According to r²SCAN, CaCu2 [Imma] has a formation enthalpy of -0.1 eV/atom. According to r²SCAN, AlAu<sub>2</sub>La [R-3m] has a formation enthalpy of -0.8 eV/atom. At the r²SCAN+D3(BJ)-ATM level, AlIn<sub>3</sub>AsSb<sub>3</sub> [Pm] shows a formation enthalpy of -0.2 eV/atom. At the r²SCAN+D3(BJ)-ATM level, GaInAs<sub>2</sub>O<sub>8</sub> [C2] shows a formation enthalpy of -1.6 eV/atom. At the r²SCAN level, MgPt<sub>2</sub>La<sub>2</sub> [Immm] shows a formation enthalpy of -1.0 eV/atom. According to PET-MAD-S 1.6 (machine-learned potential), Hg<sub>6</sub>S<sub>2</sub>TeSe<sub>3</sub> [P1] has a formation enthalpy of -0.2 eV/atom. According to RPA@r²SCAN, CrB3 [R-3m] has a formation enthalpy of -0.2 eV/atom. According to PET-MAD-S 1.6 (machine-learned potential), Al<sub>5</sub>P<sub>2</sub>As<sub>3</sub> [R3m] has a formation enthalpy of -0.7 eV/atom. At the rSCAN level, MnMg<sub>3</sub>Se<sub>2</sub>Te<sub>2</sub> [R3m] (remark: not the ground state; doubtful: it includes the strain energy of another functional's geometry) shows a formation enthalpy of -1.1 eV/atom. According to r²SCAN+D3(BJ), BiMgCaCl [R-3m] has a formation enthalpy of -1.5 eV/atom. According to GGA-PBEsol, Ni<sub>7</sub>Ge [Fm-3m] has a formation enthalpy of -0.1 eV/atom. At the WC level, BiTa<sub>2</sub>K<sub>3</sub>O<sub>9</sub> [P-3m1] (remark: doubtful: it includes the strain energy of another functional's geometry) shows a formation enthalpy of -2.2 eV/atom.